First-principles data

According to MP2 (Psi4), CHCl insertion into H₃Si-SiH₃ has a triplet energy of the inserting species relative to its singlet of 12.06 kJ/mol.
At the HSE06 (Psi4) level, SiH(OH) insertion into H₃Si-SiH₃ shows a triplet energy of the inserting species relative to its singlet of 140.61 kJ/mol.